Simulation summary

| Formula | Case | Theory | Remark | Reaction energy (from the separated reactants to the adsorbed products) [eV] |
|---|---|---|---|---|
| Mo(110) (clean surface) | reaction MoOF4 → MoF4* + O* at a full inhibitor layer of butanethiol (bound by BuSH → C4H9S* + ½ H2; 5.9 per nm²), less one molecule per cell,, 1.54 nm² surface unit cell | rev-vdW-DF2//r²SCAN+rVV10 | not checked against measurements; the inhibitors move aside, over an unknown barrier | -2.85 |